With LDA, we obtain for a 2D sheet of InVCGe (R3m) (1L) a mean density of states in a window of roughly ±0.2 eV centred on EF of 0.459 states/eV per atom.
Calculations on the (010) surface of CaLaAgTe3 (P21/m) (6.5 Å film) with vdW-DF-cx (remark: doubtful: it includes the strain energy of another functional's geometry) yield a surface energy γ of 0.89 J m-2.
With r2SCAN, we obtain for a (11-20) slab of SrPbSe2 (strontium lead selenide) (R-3m) (6.5 Å slab) a calculated Eg (direct) of 0.680 eV.
With PET-OMat-S (machine-learned potential), we obtain for a Cr-for-Mn substitution in MnNi3S4 (manganese nickel sulfide) (P-43m) (on 1 of 4 sublattice sites) a substitutional energy of -0.46 eV.
Calculations on Mo3RuN4 (molybdenum ruthenium nitride) (P-6m2) with v2-sregTM yield a mean density of states in a window of roughly ±0.4 eV centred on EF of 0.564 states/eV per atom.
With PBEsol, we obtain for SrPdP (strontium palladium phosphide) (P-6m2) a bulk modulus B of 83 GPa.
With PET-OMat-S (machine-learned potential), we obtain for a (0 1 0) slab of HfIrAl2 intermetallic (Cmcm) (9.6 Å slab) a surface energy γ of 1.60 J m-2.
With rev-vdW-DF2, we obtain for ZrS2IBr (P-1) a ΔEf of -1.32 eV per atom.
With r2SCAN, we obtain for Y2Pd6Sb3 (P31m) a unit-cell parameter a of 7.667 Å and a unit cell dimension c of 4.444 Å.
Calculations on ZrTiTa2Ge2 (zirconium titanium tantalum germanide) (Cmcm) with PET-OMat-S (machine-learned potential) yield a ΔEf of -0.54 eV per atom.
With r2SCAN, we obtain for a (1 1 0) slab of PtPdZn4 intermetallic (C2/m) (13.4 Å slab) a surface energy γ of 1.34 J m-2.
With r2SCAN, we obtain for Hf3C (P6322) a mean density of states in a window of roughly ±0.4 eV centred on EF of 0.794 states/eV per atom, an isotropic shear modulus μ (Hill approximation) of 70.40 GPa, a polycrystalline Young's modulus (Hill) of 182.7 GPa, a C11 of 252.2 GPa, a C12 of 107.0 GPa and a C13 of 90.08 GPa.
With LDA, we obtain for a 2D sheet of InPbClI2 a valence band maximum below the vacuum level of 5.71 eV.
With r2SCAN, we obtain for In2Ga5GeP2As6 (Amm2) (two widely spaced dopants) (remark: doubtful) a defect–defect interaction energy (negative if attractive) of -0.026 eV.
With r2SCAN, we obtain for a neutral Co vacancy in FeCoNiAl intermetallic (F-43m) (32-atom cell, chemical potentials of the pure elements) a defect formation enthalpy ΔHf of 1.06 eV.
With MACE-MPA-0 (machine-learned potential), we obtain for a Li-for-In substitution in Pd3In intermetallic (Pm-3m) (on 1 of 8 sublattice sites) a substitutional energy of 0.92 eV.